DFT results

RPBE ΔSCF on r2SCAN+rVV10 geometries gives a C atom (bonded to 3 H and Al; one of 2 alike) of intact adsorbed AlMe2Cl on clean Mo(110) surface (θ = 0.89 nm⁻²) (remark: not checked against measurements; at best metastable, as a reacted form is lower) a core-level C 1s binding-energy shift (relative to C bonded to 3 H and Al in gaseous AlMe2Cl, after adding the adsorbate-free surface's work function) of -1.92 eV.
CCSD(T)//ωB97X-D3(BJ) predicts that the gas-phase protolysis MoOF4 + HN(CH3)2 → MoO(N(CH3)2)F3 + HF (remark: the same calculation in ωB97M-V missed its lab check on activation energies; its basis overbinds saddles with such heavy atoms, so the barrier is probably too low) has an activation enthalpy at 298 K (from separated reactants, singlet path) of 9.3 kJ/mol.
r2SCAN-D4//ωB97X-D3(BJ) gives gaseous SiOFBr (name: bromofluorooxosilicon) an adiabatic ionization energy of 10.75 eV.
GGA-PBEsol predicts that Ba- and Ta-codoped o-Hf₀.₅Zr₀.₅O₂ (Pca2₁), Ba at 6.25% and Ta at 12.5% of the cation sublattice (stress-free, one Hf₁₃Zr₁₃Ta₄Ba₂O₆₄ SQS, monodomain, 1 = long axis, 3 = polarization direction with fluorite as the nonpolar reference) (remark: not checked against measurements) has an elastic constant C44 of 81 GPa, an elastic constant C55 of 75 GPa and an elastic constant C66 of 103 GPa.
rev-vdW-DF2//r2SCAN+rVV10 gives the reaction Ni* + Cl* + CH3SH(g) → Ni(SCH3)* + HCl(g) at a top Ni atom (originally bonded to 5 Cl) on NiCl₂ (101̄4) surface (simulation cell with a 1.44 nm² cross-section parallel to the surface) (remark: not checked against measurements) a reaction energy of the ligand's uptake of -0.15 eV.
HSE predicts that the point defect Mgᵢ in zinc-blende AlP (space group F4̄3m) (remark: a lower state may be missing; a further charge may be stable; this method missed its lab check) has a highest stable charge of 2 e and a lowest stable charge of 0.00 e.
transition-state theory on r2SCAN+rVV10 predicts that the reaction O-H* + HfCl4 → O-HfCl3* + HCl at a full inhibitor layer of 2,2,6,6-tetramethyl-3,5-heptanedione (enol) (bound by Hthd + OH* → C11H19O2* + H2O; 1.7 per nm²) on non-crystalline HfO₂ with 6.7 surface OH groups per square nanometer (surface cell area 1.19 nm², p = 10 Pa) (remark: not checked against measurements; a surface atom is drawn up, over an unknown barrier; an unconfirmed saddle; one patch of a glass that a learned potential made; with estimated vibrations) has a log10 of the prefactor of the reaction from the adsorbed state in s⁻¹ (250 °C) of 11.4 and a log10 of the rate constant of the reaction from the adsorbed state in s⁻¹ (250 °C) of 2.4.
PBE0-D3(BJ) on r2SCAN+rVV10 geometries predicts that one He atom in ZrO₂ with an amorphous structure (lowest-energy solute site in one amorphous cell, centred 2.2 Å from the nearest atom of the solute-free host, minimum solute–host separation r(He–O) = 2.33 Å) (remark: not checked against measurements; a learned potential made the glass) has a solution energy (from the free gas, negative if bound) of 0.35 eV.